Q: What does DFT-PBEsol give for the (010) surface of Ga2Al3P3Sb2 (Imm2) (10.1 Å film)?
A: The ionization potential is 4.7 eV.

Q: What does r2SCAN-L give for Rh₂ZnPdBi₈ (I4/mmm, #139)?
A: The energy of formation is -0.1 eV per atom.

Q: What does r2SCAN+D4 give for the (010) facet of CdZn₂Se₃ (Cc, #9) (12.3 Å slab)?
A: The calculated band gap is 2.0 eV.

Task: estimate the DFT-PBEsol result for Pd₂Te₂SeS (P2₁, #4).
Answer: lattice constant a 6.021 Å, lattice constant b 7.297 Å, lattice constant c 6.056 Å, density 7.229 g/cm³, mean distance to the nearest neighbour 2.439 Å and β of the conventional cell 91.23 °